First-principles data

## isolated ZnO(0001) slab of 10 cation planes built from the P6_3mc wurtzite phase, cell: 2×2, cell area: 36 Å², adsorbates per cell: 2 × (F⁻ on positive face + H⁺ on negative face)
r2SCAN+rVV10 results
remark: not checked against measurements
cation interlayer distance d_1,2, counted from the positive polar face: 2.604 Å
cation interlayer distance d_2,3, counted from the positive polar face: 2.604 Å
cation interlayer distance d_3,4, counted from the positive polar face: 2.608 Å
cation interlayer distance d_4,5, counted from the positive polar face: 2.607 Å
cation interlayer distance d_5,6, counted from the positive polar face: 2.608 Å
cation interlayer distance d_6,7, counted from the positive polar face: 2.606 Å

## free-standing HfO2 slab (parent phase: tetragonal P42/nmc, orientation: (101), cation layers: 8), hkl in the 3.6 × 3.6 × 5.2 Å cell setting, 4 H2O/45 Å² adsorbed on each face
r2SCAN+rVV10 results
remark: not checked against measurements; it may have no barrier to the lower form; only metastable
out-of-plane distance between metal-ion layers 1 and 2, numbered from each free surface and averaged over the two: 2.965 Å
out-of-plane distance between metal-ion layers 2 and 3, numbered from each free surface and averaged over the two: 2.943 Å
out-of-plane distance between metal-ion layers 3 and 4, numbered from each free surface and averaged over the two: 2.939 Å
out-of-plane distance between metal-ion layers 4 and 5, numbered from each free surface and averaged over the two: 2.937 Å

## a free-standing (101) film of 6 cation layers cut from rutile (P42/mnm) GeO2, 2×1 cell, with 2 NH3 taken up on each face per 46 Å² cell
r2SCAN+rVV10 results
remark: not checked against measurements
out-of-plane distance between metal-ion layers 1 and 2, numbered from each free surface and averaged over the two: 2.384 Å
out-of-plane distance between metal-ion layers 2 and 3, numbered from each free surface and averaged over the two: 2.417 Å
out-of-plane distance between metal-ion layers 3 and 4, numbered from each free surface and averaged over the two: 2.404 Å

## isolated SnO2(001) slab of 4 cation planes built from the α-PbO2-like Pbcn phase, orientation given in the axes of a 4.7 × 5.7 × 5.2 Å cell, both faces clean
r2SCAN+rVV10 results
remark: not checked against measurements; it may have no barrier to the lower form; only metastable
out-of-plane distance between metal-ion layers 1 and 2, numbered from each free surface and averaged over the two: 2.600 Å
out-of-plane distance between metal-ion layers 2 and 3, numbered from each free surface and averaged over the two: 2.640 Å

## a free-standing (011) film of 8 cation layers cut from polar orthorhombic (Pca21) ZrO2, polar axis c, at -1.5% biaxial strain, bare
r2SCAN+rVV10 results
remark: not checked against measurements; it may have no barrier to the lower form; only metastable
cation interlayer distance d_1,2, counted from the positive polar face: 1.786 Å
cation interlayer distance d_2,3, counted from the positive polar face: 1.792 Å
cation interlayer distance d_3,4, counted from the positive polar face: 1.809 Å
cation interlayer distance d_4,5, counted from the positive polar face: 1.895 Å
cation interlayer distance d_5,6, counted from the positive polar face: 1.739 Å
cation interlayer distance d_6,7, counted from the positive polar face: 1.996 Å

## 6-cation-layer (01-11) free-standing slab of La2O3 in the hexagonal P-3m1 phase, 2 O added as peroxide to each face per 55 Å² cell, 2×1, Miller indices referred to a 3.9 × 3.9 × 6.1 Å cell
r2SCAN+rVV10 results
remark: not checked against measurements
out-of-plane distance between metal-ion layers 1 and 2, numbered from each free surface and averaged over the two: 3.037 Å
out-of-plane distance between metal-ion layers 2 and 3, numbered from each free surface and averaged over the two: 2.984 Å
out-of-plane distance between metal-ion layers 3 and 4, numbered from each free surface and averaged over the two: 2.960 Å

## a free-standing (011) film of 8 cation layers cut from monoclinic (P21/c) Hf0.5Zr0.5O2, Hf and Zr in alternate planes, with 3 NH3 taken up on each face per 38 Å² cell
r2SCAN+rVV10 results
remark: not checked against measurements; sensitive to the arrangement of H
d_1,2 (cation layers numbered from the higher-E_vac surface): 1.491 Å
d_2,3 (cation layers numbered from the higher-E_vac surface): 2.166 Å
d_3,4 (cation layers numbered from the higher-E_vac surface): 1.535 Å
d_4,5 (cation layers numbered from the higher-E_vac surface): 2.153 Å
d_5,6 (cation layers numbered from the higher-E_vac surface): 1.540 Å
d_6,7 (cation layers numbered from the higher-E_vac surface): 2.154 Å

## freestanding (111)-oriented cubic fluorite CeO2 (Fm-3m) film 5 cation layers thick, HF adsorbed on both faces, 3 per 51 Å² on each
r2SCAN+rVV10 results
remark: not checked against measurements
out-of-plane distance between metal-ion layers 1 and 2, numbered from each free surface and averaged over the two: 3.139 Å
out-of-plane distance between metal-ion layers 2 and 3, numbered from each free surface and averaged over the two: 3.135 Å